crystal, space group, case, method, remark, result, experimental value
Sc4Ti3O12, R-3, -, PBEsol, -, hole effective mass (harmonic mean over directions) 0.964 m₀, -
rhombohedral perovskite HgTiO3, No. 167, -, mBJ, -, hole effective mass (harmonic mean over directions) 4.629 m₀, -
orthorhombic ordered Sn0.75Si0.25O2, No. 65, "ε_[001] = +1%, uniaxial", PW91, -, hole effective mass (harmonic mean over directions) 1.656 m₀; total energy per atom referenced to zero strain 1.113 meV per atom; tension-positive uniaxial stress 3.034 GPa, -
orthorhombic Sn3GeSi2N8, No. 44, -, WC, -, hole effective mass (harmonic mean over directions) 0.839 m₀, -
hexagonal BN, No. 187, -, rev-vdW-DF2, doubtful, hole effective mass (harmonic mean over directions) 0.918 m₀, -
rhombohedral ordered Ge0.2Si0.8, No. 166, -, PBEsol, -, hole effective mass (harmonic mean over directions) 0.189 m₀, -
cubic Ba2BiTaS6, No. 225, -, PBE, -, hole effective mass (harmonic mean over directions) 0.632 m₀, -
monoclinic B2NP, No. 8, ε_biax = -0.75% in the (001) plane, PBEsol, -, hole effective mass (harmonic mean over directions) 0.385 m₀; total energy per atom referenced to zero strain 1.717 meV per atom; avg. in-plane stress (+ = tension) -4.065 GPa, -
orthorhombic ordered PbS0.5Se0.5, No. 38, -, rev-vdW-DF2, -, hole effective mass (harmonic mean over directions) 0.215 m₀, -
trigonal PbMgSeTe, No. 156, -, WC, -, hole effective mass (harmonic mean over directions) 0.445 m₀, -
tetragonal MgCd2ZnSe4, No. 82, -, GLLB-SC, -, hole effective mass (harmonic mean over directions) 0.354 m₀, -
tetragonal InYAl2N4, No. 111, ε_biax = +0.5% in the (110) plane, PBE, -, hole effective mass (harmonic mean over directions) 1.405 m₀; total energy per atom referenced to zero strain 0.475 meV per atom; avg. in-plane stress (+ = tension) 1.423 GPa, -
orthorhombic TeF4, No. 19, sheared by +1.5% between the [001] and [010] axes, PBE+D3(BJ), -, hole effective mass (harmonic mean over directions) 0.686 m₀; total energy per atom referenced to zero strain 0.206 meV per atom; shear stress 0.265 GPa, -
lithiophilite (LiMnPO4), -, "ε_[001] = -3%, uniaxial", PBEsol, not the ground state, hole effective mass (harmonic mean over directions) 3.141 m₀; highest spin magnetic moment among all atomic sites 4.499 μ_B; total energy per atom referenced to zero strain 4.771 meV per atom; tension-positive uniaxial stress -4.522 GPa, "unstrained LiMnPO4 (olivine, Pnma): ordered moment 5.2 μB (for Mn, neutron diffraction)"
monoclinic ZrO2, P21/c, "+3% biaxial strain in the (001) plane, other dimensions held", PBEsol, doubtful, hole effective mass (harmonic mean over directions) 2.424 m₀, -
rhombohedral Ga5AlN6, No. 146, -, r2SCAN, -, hole effective mass (harmonic mean over directions) 0.498 m₀, -
monoclinic CdMg5Te6, No. 5, "ε_[010] = +2%, uniaxial", LDA, -, hole effective mass (harmonic mean over directions) 0.421 m₀; total energy per atom referenced to zero strain 1.973 meV per atom; tension-positive uniaxial stress 1.212 GPa, -
monoclinic W3MoSe4Te4, No. 6, "ε_[100] = +2.4%, uniaxial", rev-vdW-DF2, -, hole effective mass (harmonic mean over directions) 1.226 m₀; total energy per atom referenced to zero strain 5.535 meV per atom; tension-positive uniaxial stress 3.185 GPa, -
Mg3CdZn4O8, Pm, -, r2SCAN, -, hole effective mass (harmonic mean over directions) 0.906 m₀, -
trigonal ordered Sc0.5Al0.5N, No. 156, -, PBEsol, doubtful, hole effective mass (harmonic mean over directions) 7.648 m₀, -
β-NaFeO2-type LiInSe2, -, -, WC, -, hole effective mass (harmonic mean over directions) 0.557 m₀, -
tetragonal KInSe2, No. 115, -, optB88-vdW, -, hole effective mass (harmonic mean over directions) 1.687 m₀, -
tetragonal NaBiSn2O6, No. 123, -, WC, doubtful, hole effective mass (harmonic mean over directions) 1.652 m₀, -
orthorhombic ordered AlP0.25As0.75, No. 25, -, LDA, doubtful, hole effective mass (harmonic mean over directions) 0.277 m₀, -